Computed values

Formula & System & Theory & Remark & Segregation energy from the film's middle (negative if favorable) [eV per Mg] \\
\hline
a free-standing (001) film of 6 cation layers cut from polar orthorhombic (Pca21) HfO2 & polar axis c, 1×2 cell, with 2 × (OH⁻ added on the positive face and H⁺ added on the negative face), doped with 1 Mg for Hf and 1 O vacancy per 52 Å² cell, dopants in the outermost cation layer at the polarization's negative face & r2SCAN on r2SCAN+rVV10 geometries & the same calculation in r2SCAN+rVV10 missed its lab check; the doped film is only metastable with the dopants in the middle & -0.996 \\